Computed values

Within HISS, O vacancy with added N near the amorphous Al₂O₃/amorphous InGaZnO₄ interface (0.4 Å into the a-Al₂O₃ from interface 2) (remark: one site in one model; shallow levels aren't counted; includes a wider rearrangement of the stack) is found to have a stable charge with the Fermi level at the VBM of amorphous InGaZnO4 of 4 e and a stable charge with the Fermi level at the CBM of amorphous InGaZnO4 of -1 e. an O vacancy with added N near the interface of amorphous SiO2 on amorphous InGaZnO4 (0.8 Å into the amorphous InGaZnO4 from interface 1) was studied in TASK (remark: one site in one model; shallow levels aren't counted; the passivant doesn't stay bonded at the defect; includes a wider rearrangement of the stack; its depth differs with its charge), where its stable charge with the Fermi level at the VBM of amorphous InGaZnO4 equals 4 e and its stable charge with the Fermi level at the CBM of amorphous InGaZnO4 equals -1 e.